Simulation summary

We ran B2GP-PLYP-D3(BJ)//ωB97X-D3(BJ) on gaseous MoCl3(NCMe)⁻ (triplet, rearranged, anion of: (acetonitrile)trichloromolybdenum) and found that its electronic energy of the quintet relative to the triplet is 0.36 eV.